First-principles data

At the HSE06 hybrid DFT level, the point defect Mg_{i} in Mg4P6N12S (I-43m) (remark: further charges may be stable) shows a (+2/+1) thermodynamic transition level above the valence band edge of 4.57 eV, a (+2/+1) thermodynamic transition level below the conduction band edge of 1.79 eV, a (+1/0) thermodynamic transition level above the valence band edge of 4.90 eV and a (+1/0) thermodynamic transition level below the conduction band edge of 1.45 eV. At the r2SCAN+rVV10 with HSE06 band edges level, the point defect Al_{Si} in SiSe2 (I-42d) (remark: further charges may be stable) shows a (0/−1) thermodynamic transition level above the valence band edge of 0.56 eV and a (0/−1) thermodynamic transition level below the conduction band edge of 2.71 eV. At the HSE06 hybrid DFT level, the point defect F_{Se} in Mg2TeSe (I-42d) shows a (+1/0) thermodynamic transition level above the valence band edge of 2.46 eV, a (+1/0) thermodynamic transition level below the conduction band edge of 0.81 eV, a (0/−1) thermodynamic transition level above the valence band edge of 2.59 eV and a (0/−1) thermodynamic transition level below the conduction band edge of 0.68 eV. According to r2SCAN+rVV10 with HSE06 band edges, the point defect P_{S} in 1T-TiS2 (remark: further charges may be stable) has a (+1/−1) thermodynamic transition level above the valence band edge of 0.03 eV and a (+1/−1) thermodynamic transition level below the conduction band edge of 0.59 eV. At the HSE06 hybrid DFT level, interstitial Te in Ba5SnTe6 (C2/m) (remark: further charges may be stable) shows a (+4/+2) thermodynamic transition level above the valence band edge of 0.29 eV, a (+4/+2) thermodynamic transition level below the conduction band edge of 2.01 eV, a (+2/0) thermodynamic transition level above the valence band edge of 0.61 eV, a (+2/0) thermodynamic transition level below the conduction band edge of 1.68 eV, a (0/−2) thermodynamic transition level above the valence band edge of 1.92 eV and a (0/−2) thermodynamic transition level below the conduction band edge of 0.38 eV. According to r2SCAN with HSE06 band edges, the point defect H_{i} in Cu3PSe4 (I-42m) has a (+1/−1) thermodynamic transition level above the valence band edge of 0.47 eV and a (+1/−1) thermodynamic transition level below the conduction band edge of 0.48 eV. At the r2SCAN with HSE06 band edges level, the point defect O_{i} in Li7TaO6 (R3) shows a (−1/−2) thermodynamic transition level above the valence band edge of 3.35 eV and a (−1/−2) thermodynamic transition level below the conduction band edge of 2.75 eV. At the HSE06 hybrid DFT level, the Hf_{Si}-Hf_{Si} complex in β-Si3N4 (P63/m) shows a (0/−1) thermodynamic transition level above the valence band edge of 4.13 eV, a (0/−1) thermodynamic transition level below the conduction band edge of 1.64 eV, a (−1/−2) thermodynamic transition level above the valence band edge of 4.81 eV and a (−1/−2) thermodynamic transition level below the conduction band edge of 0.96 eV. At the HSE06 hybrid DFT level, the point defect Cd_{Te} in MgCd4Te5 (I-4m2) (Wyckoff 2c, x = 0, y = 0.5, z = 0.25) shows a (+2/+1) thermodynamic transition level above the valence band edge of 1.15 eV, a (+2/+1) thermodynamic transition level below the conduction band edge of 0.71 eV, a (+1/0) thermodynamic transition level above the valence band edge of 1.17 eV, a (+1/0) thermodynamic transition level below the conduction band edge of 0.69 eV, a (0/−1) thermodynamic transition level above the valence band edge of 1.73 eV and a (0/−1) thermodynamic transition level below the conduction band edge of 0.13 eV. At the HSE06 hybrid DFT level, the point defect S_{W} in 2H-WS2 (P63/mmc) shows a (0/−1) thermodynamic transition level above the valence band edge of 0.93 eV and a (0/−1) thermodynamic transition level below the conduction band edge of 0.66 eV. At the HSE06 hybrid DFT level, the point defect O_{i} in BaGa2Si2O8 (C2/c) shows a (−1/−2) thermodynamic transition level above the valence band edge of 3.59 eV and a (−1/−2) thermodynamic transition level below the conduction band edge of 2.41 eV. According to HSE06 hybrid DFT, the point defect Cl_{O} in Sr4CaO5 (I4/m) (Wyckoff 2b, (x, y, z) = (0, 0, 0.5)) (remark: further charges may be stable) has a (+1/0) thermodynamic transition level above the valence band edge of 4.87 eV and a (+1/0) thermodynamic transition level below the conduction band edge of 0.02 eV.